DFT results

r2SCAN run on AlBaFO₄Sr₂ [I4/mcm, tetragonal] finished: C11 = 166 GPa, C12 = 59.0 GPa, C13 = 61.1 GPa, C33 = 206 GPa, C44 = 66.7 GPa, C66 = 55.8 GPa
r2SCAN run on Sr₄Ta₂O₉ (strontium tantalum oxide) [P6₃/m, hexagonal] finished: C11 = 182 GPa, C12 = 88.2 GPa, C13 = 59.1 GPa, C33 = 116 GPa, C44 = 42.8 GPa
r2SCAN run on intermetallic LaYGa [Pnma, orthorhombic] finished: C44 = 26.7 GPa, C55 = 19.7 GPa, C66 = 32.9 GPa
r2SCAN run on Cu3Au3Ga [P63/m] finished: C11 = 182 GPa, C12 = 142 GPa, C13 = 113 GPa, C33 = 204 GPa, C44 = 20.4 GPa
r2SCAN run on Nb8Al [Fmmm] finished: C11 = 243 GPa, C12 = 139 GPa, C13 = 131 GPa, C22 = 232 GPa, C23 = 138 GPa, C33 = 238 GPa
r2SCAN run on Lu₆WO₁₂ (lutetium tungsten oxide) [R3̄, rhombohedral] finished: C15 = 11.6 GPa
r²SCAN+rVV10 run on Ag₂BaGeSeTe₃ [P1, triclinic] finished: C44 = 12.1 GPa, C55 = 13.3 GPa, C66 = 14.0 GPa, C14 = -4.3 GPa, C15 = 7.2 GPa, C16 = -8.0 GPa
r2SCAN run on LaAg₃Ti₄O₁₂ (lanthanum silver titanium oxide) [Im3̄, cubic] finished: C11 = 308 GPa, C12 = 159 GPa, C44 = 103 GPa
r2SCAN run on ScHfSi₄ (scandium hafnium silicide) [Amm2, orthorhombic] finished: C11 = 271 GPa, C12 = 86.7 GPa, C13 = 52.1 GPa, C22 = 219 GPa, C23 = 69.3 GPa, C33 = 141 GPa
r2SCAN run on Y7ScO12 [C2/c] finished: C46 = 0.3 GPa
r²SCAN+rVV10 run on Sr(OH)Cl·4H₂O [P1̄, triclinic] finished: C44 = 6.1 GPa, C55 = 27.0 GPa, C66 = 9.2 GPa, C14 = 0.4 GPa, C15 = 11.3 GPa, C16 = 3.2 GPa
r2SCAN run on LaMg4Ag [Pmma] finished: C11 = 61.8 GPa, C12 = 41.8 GPa, C13 = 31.0 GPa, C22 = 57.4 GPa, C23 = 35.3 GPa, C33 = 74.6 GPa
r2SCAN run on BaSrCuO3 [C2/m] finished: C11 = 180 GPa, C12 = 72.4 GPa, C13 = 64.8 GPa, C22 = 175 GPa, C23 = 58.2 GPa, C33 = 150 GPa
r²SCAN+rVV10 run on Ba₂ScAg₃Sb₄ (barium scandium silver antimonide) [P4̄m2, tetragonal] finished: C11 = 76.1 GPa, C12 = 36.0 GPa, C13 = 46.0 GPa, C33 = 84.0 GPa, C44 = 28.7 GPa, C66 = 18.8 GPa
r2SCAN run on SrCoRuP2 [I-4m2] finished: C11 = 235 GPa, C12 = 83.4 GPa, C13 = 56.5 GPa, C33 = 118 GPa, C44 = 33.7 GPa, C66 = 111 GPa
r²SCAN+rVV10 run on C₇H₄CdN₄O₃ [P2₁/c, monoclinic] finished: C11 = 52.8 GPa, C12 = 27.4 GPa, C13 = 32.2 GPa, C22 = 27.2 GPa, C23 = 24.0 GPa, C33 = 46.9 GPa